Computed values

A surface Si atom (bonded to 4 N; 0.6 Å below the adsorbate-free surface's top heavy atom) beside reacted SF6 (split into F2S (on N) and 4 × F (on Si)) on bare β-Si3N4(0001) (coverage 0.67 per nm²) was studied in PBEsol ΔSCF on r2SCAN+rVV10 geometries (remark: its lab check passed, but had no case like this; the surface is metastable, as it has a lower form; other products may be lower), where its core-level Si 2p3/2 binding energy (from the vacuum level of the adsorbate-free surface, calibrated to one measured line) equals 107.35 eV and its core-level Si 2p3/2 binding-energy shift (relative to the substrate's own line) equals 0.63 eV.

A surface Si atom (bonded to 3 Si, and to C of the adsorbate; 0.3 Å above the adsorbate-free surface's top heavy atom) beside reacted AlMe2Cl (split into CH3AlCl (on Si) and CH3 (on Si)) on clean Si(111)-(2×2) adatom–rest-atom surface (0.65 nm⁻² coverage) was studied in r2SCAN ΔSCF on r2SCAN+rVV10 geometries (remark: its lab check passed, but had no case like this; the real surface's full reconstruction is left out; other products may be lower), where its core-level Si 2p3/2 binding energy (from the vacuum level of the adsorbate-free surface, calibrated to one measured line) equals 104.51 eV, its core-level Si 2p3/2 binding-energy shift (relative to the substrate's own line) equals 0.43 eV, its initial-state part of the Si 2p3/2 shift (relative to the substrate's own line) equals 0.49 eV and its final-state (screening) part of the Si 2p3/2 shift (relative to the substrate's own line) equals -0.06 eV.

Within r2SCAN ΔSCF on r2SCAN+rVV10 geometries, a Si atom (in H8NSi3; bonded to 2 H and N, and to Cl of the surface) of reacted trisilylamine (split into ClH8NSi3 (with Cl from the slab, with no bond to the surface) and H (on Ge)) on Si0.5Ge0.5(100)(2×1) surface with one chlorine atom bonded to each end of every dimer (0.82 nm⁻² coverage) (remark: its lab check passed, but had no case like this; one random arrangement of the alloy; other products may be lower) is found to have a core-level Si 2p3/2 binding energy (from the vacuum level of the adsorbate-free surface, calibrated to one measured line) of 107.18 eV, a core-level Si 2p3/2 binding-energy shift (relative to the substrate's own line) of 1.87 eV, an initial-state part of the Si 2p3/2 shift (relative to the substrate's own line) of -0.39 eV and a final-state (screening) part of the Si 2p3/2 shift (relative to the substrate's own line) of 2.26 eV.